compound  system  theory  remark  Zn 2p chemical shift in binding energy, referenced to the average of all Zn sites in the defect-free film [eV]
amorphous oxide of Ga and Zn in the atomic ratio 1:1  Zn atom (with a share of the trapped electrons; neighbours O at 1.94, 2.01 and 2.16 Å; nearest metal Ga at 2.53 Å; 1.73 Å from the defect) at an O vacancy with one H 2.5 Å away (charge -1; as H on metal; the missing O was bonded to 1 Ga and 2 Zn; the metals nearest to the vacant site are Ga at 1.6 Å, Zn at 1.7 Å, Zn at 2.2 Å, Ga at 2.9 Å and Ga at 3.3 Å)  HSE06 ΔSCF on r2SCAN geometries  not checked against measurements; a learned potential made the glass; metals trap two of the electrons; without the cell's charged background, about 0.2 eV higher per unit of positive charge  -0.26